Compound	Symmetry	Case	Theory	Remark	Result
quartz (SiO2)	P3_221, trigonal	S-As pair (S_O–As_Si), charge +1	r2SCAN	-	Bader effective charge of an individual O atom at a distance of 2.2 Å from the defect center -1.34 e; Bader effective charge of an individual O atom at a distance of 2.3 Å from the defect center -1.33 e; Bader effective charge of an individual O atom at a distance of 2.4 Å from the defect center -1.32 e; Bader effective charge of an individual Si atom at a distance of 2.7 Å from the defect center 3.13 e; Bader effective charge of an individual O atom at a distance of 3.1 Å from the defect center -1.61 e; Bader effective charge of an individual Si atom at a distance of 3.2 Å from the defect center 3.23 e
OH-terminated amorphous HfO2 (6.7 OH nm⁻²)	-	surface O atom (bonded to 2 H and Hf; donating an H bond to Cl, donating an H bond to O; 2.8 Å below the adsorbate-free surface's top heavy atom) beside intact adsorbed TiCl4, coverage 0.84 per nm²	r²SCAN on r²SCAN+rVV10 geometries	one small patch, and a learned potential made the glass; a bond of the surface opens	ground-state Bader charge of O -1.39 e; atoms-in-molecules (AIM) charge on O with the core vacancy present and its charge counted -0.89 e
HfZrO4	Pc, monoclinic	H-Si pair (H_i–Si_Hf), polar orthorhombic phase, Hf and Zr in alternate (001) planes, charge -1, atom: O with 1 Hf at 2.07 Å and 2 Zr at 2.07 to 2.15 Å, 2.2 Å from the defect	r2SCAN	-	ground-state Bader charge of O -1.30 e; change in O Bader charge relative to the perfect crystal 0.04 e
hydroxylated wurtzite ZnO(0001) (5.6 bridging OH/nm²)	-	surface O atom (bonded to 2 H and Zn; donating 2 H bonds to O; 0.6 Å above the adsorbate-free surface's top heavy atom) beside intact adsorbed MoO2Cl2, coverage 0.92 per nm²	r²SCAN on r²SCAN+rVV10 geometries	the slab has an unscreened polarization field; partly dissociated, with a bond stretched by over 18%; a bond of the surface opens	ground-state Bader charge of O -1.32 e; atoms-in-molecules (AIM) charge on O with the core vacancy present and its charge counted -1.02 e
rutile TiO2	-	titanium–oxygen divacancy (V_Ti–V_O), charge -2, atom: O with 2 Ti at 1.82 Å, 2.0 Å from the defect	r2SCAN	-	ground-state Bader charge of O -1.00 e; change in O Bader charge relative to the perfect crystal 0.17 e
InGaZnO4	P2/m, monoclinic	Au incorporated on the Ga sublattice (Au_Ga), Ga and Zn ordered in rows, charge 0, atom: O with 2 Zn at 1.91 Å and 1 Ga at 1.92 Å, 2.5 Å from the defect	r2SCAN	-	ground-state Bader charge of O -1.25 e; change in O Bader charge relative to the perfect crystal 0.05 e
Ag	Fm-3m, cubic	bound vacancy–oxygen pair, O next to 4 Ag	r2SCAN	-	net Bader charge of oxygen -0.96 e; oxygen atomic volume V from Bader partitioning 12.9 Å³
Si(100)-(2×1) with every dimer capped by one OH and one H, the OH groups aligned on one side of the row	-	surface O atom (bonded to H and Si, and to Ga of the adsorbate; donating an H bond to O; level with the adsorbate-free surface's top heavy atom) beside intact adsorbed GaEt3, coverage 0.85 per nm²	r²SCAN on r²SCAN+rVV10 geometries	-	ground-state Bader charge of O -1.50 e; atoms-in-molecules (AIM) charge on O with the core vacancy present and its charge counted -0.95 e
amorphous HfO2 and amorphous SiO2 between TiN(001) electrodes with 1.7 more O per nm²	-	O atom (bonded to 1 Al at 1.86 Å and 2 Hf at 2.07 to 2.09 Å; bonded to the added Al; 1.9 Å into the amorphous HfO2 from the electrode's outer plane) at Al on Ti's site (in the electrode's outer plane against the amorphous HfO2) in a stack	r2SCAN	one small model of the interface	ground-state Bader charge of O -1.46 e; number of electrons gained by the core-ionized atom in bands within ~1 eV of EF 0.00
bare monoclinic ZrO2(-111)	-	O atom (in HO2; bonded to O, and to 2 Zr of the surface) of reacted H2O2 (split into HO2 (on Zr) and H (on O)), coverage 0.75 per nm²	r²SCAN on r²SCAN+rVV10 geometries	other products may be lower	ground-state Bader charge of O -0.65 e
(0001) face of hexagonal-phase La2O3 after hydroxylation, with OH at an areal density of 10.0 nm⁻²	-	surface O atom (bonded to 2 La, and to Hf of the adsorbate; 0.2 Å below the adsorbate-free surface's top heavy atom; one of 2 alike) beside the adsorbed product of the step O-H* + O-Hf(NEtMe)3* → (O)2Hf(NEtMe)2* + HNEtMe (earlier: Hf(NEtMe)4 binds at O-H and loses NEtMe as HNEtMe), coverage 0.83 per nm²	r²SCAN on r²SCAN+rVV10 geometries	one of several forms of this termination; the surface is metastable, as it has a lower form; the product may have lower forms	ground-state Bader charge of O -1.31 e; peak-to-peak variation of the initial-state oxygen 1s shift among like atoms 0.17 eV
Mo(110) with half a monolayer of O adsorbed at three-fold hollows in a (2×1) pattern	-	O atom (bonded to C, and to Mo of the surface) of intact adsorbed RuCpEt(CO)2, coverage 0.89 per nm²	r²SCAN on r²SCAN+rVV10 geometries	-	ground-state Bader charge of O -1.17 e; atoms-in-molecules (AIM) charge on O with the core vacancy present and its charge counted -0.77 e; change in adsorbate Bader electron population from the ground state to the core-hole state (overestimates electron transfer) 0.80
clean α-Al2O3(0001)	-	surface O atom (bonded to 5 Al; 2.2 Å below the adsorbate-free surface's top heavy atom) beside reacted ZnMe2 (split into CH3Zn (on O) and CH3 (on Al)), coverage 0.73 per nm²	r²SCAN on r²SCAN+rVV10 geometries	other products may be lower	ground-state Bader charge of O -1.70 e; atoms-in-molecules (AIM) charge on O with the core vacancy present and its charge counted -0.99 e
Cu2O	Pn-3m	vacancy of Cu, charge -1	r2SCAN	-	O Bader charge averaged over 2 atoms located 1.6 Å from the center of the defect -1.04 e; Cu Bader charge averaged over 6 atoms located 2.9 Å from the center of the defect 0.53 e; Cu Bader charge averaged over 6 atoms located 3.0 Å from the center of the defect 0.57 e; O Bader charge averaged over 2 atoms located 3.5 Å from the center of the defect -1.10 e
Ru(0001) surface with a 1/4 ML p(2×2) oxygen adlayer in hcp hollow sites	-	surface O atom (bonded to 2 Ru, and to Si of the adsorbate; 0.6 Å above the adsorbate-free surface's top heavy atom) beside reacted SiCl4 (split into Cl2Si (on O and Ru) and 2 × Cl (on Ru)), coverage 0.99 per nm²	r²SCAN on r²SCAN+rVV10 geometries	other products may be lower	ground-state Bader charge of O -1.31 e; atoms-in-molecules (AIM) charge on O with the core vacancy present and its charge counted -0.87 e
clean RuAl(110) surface	-	O atom (bonded to S, and to Al of the surface) of intact adsorbed SO2, coverage 1.00 per nm²	r²SCAN on r²SCAN+rVV10 geometries	-	ground-state Bader charge of O -1.35 e; atoms-in-molecules (AIM) charge on O with the core vacancy present and its charge counted -0.85 e; change in adsorbate Bader electron population from the ground state to the core-hole state (overestimates electron transfer) 0.71